When CdSiP2 (cadmium silicon phosphide) (space group P3m1) is calculated with DFT (LDA), the density of states within about 0.2 eV of the Fermi energy is 0.356 states/eV per atom and the mean magnitude of the group velocity on the Fermi surface is 4.066 10⁵ m/s.

We ran rSCAN on BP (boron phosphide) (space group P-6m2) and found that its density of states within about 0.2 eV of the Fermi energy is 0.280 states/eV per atom and its mean magnitude of the group velocity on the Fermi surface is 16.07 10⁵ m/s.

When Li4Au2AlPb (space group R3m) is calculated with PBEsol+D3(BJ), the density of states within about 0.2 eV of the Fermi energy is 0.290 states/eV per atom.

We ran DFT-PBEsol on Ti3VO6 (space group R3) (+0.75% uniaxial strain along [11-20]) (remark: doubtful) and found that its density of states within about 0.2 eV of the Fermi energy is 0.275 states/eV per atom.